First-principles data

| Formula | Case | Theory | Remark | Reaction energy from separated reactants to separated products [eV] |
|---|---|---|---|---|
| threefold-coordinated Ga with a dangling bond, bonded to two Sb and one O, near the interface of Al₂O₃ on the Ga-terminated GaSb(001) surface | 0.2 Å into the GaSb from interface 1, the upper cation-terminated (001) face of GaSb against Al2O3, total charge 0, reaction: Ga• + H2 → Ga-H + H | r2SCAN | one path at one site in one model; not checked against measurements | 1.73 |
| O_3≡Si• defect near the SiO₂/Si(001) interface (model 2) | 2.6 Å into the amorphous SiO2 from interface 1, total charge 0, reaction: Si• + HF → Si-F + H | LC-ωPBE | one path at one site in one model; may include a change elsewhere in the stack; not checked against measurements | -1.11 |
| SiO₂ on fully strained Si₀.₅Ge₀.₅(001) (a∥ = a_Si) | Si dangling bond (backed by two Si and one Ge, a model of the Pb1 centre) near the interface, 1.0 Å into the Si0.5Ge0.5 from interface 1, total charge 0, reaction: Si• + HF → Si-F + H | r2SCAN | one path at one site in one model; not checked against measurements | 0.50 |
| Si dangling bond with three Si back-bonds in the near-interface region of Si(001) covered by Al₂O₃ | 0.5 Å into the Si from interface 2, the lower (001) face of Si against Al2O3, total charge 0, reaction: Si• + HCl → Si-Cl + H | HISS | one path at one site in one model; an end point may not be fully relaxed; not checked against measurements | 0.41 |
| Si dangling bond back-bonded to three O atoms near the interface of SiO₂ on Si₀.₇₅Ge₀.₂₅(001) strained to Si | 3.6 Å into the amorphous SiO2 from interface 2, total charge 0, reaction: Si• + HF → Si-F + H | LC-ωPBE | one path at one site in one model; not checked against measurements | -1.07 |